[DFT-r2SCAN] (111) Mg4Pt7Ga6 surface in Im-3m, #229: surface energy σ = 1.27 J/m^2
[DFT-r2SCAN] (100) Cu2AuVSe4 surface in P-42c, #112 (remark: may be polar): surface energy σ = 0.51 J/m^2
[r2SCAN+rVV10] (NO)(B2F7) in P1, #1, (111) surface (remark: may be polar): surface energy σ = 0.27 J/m^2
[DFT-r2SCAN] (211) K2NbSbO6 surface in Fm-3m, #225: surface energy σ = 1.08 J/m^2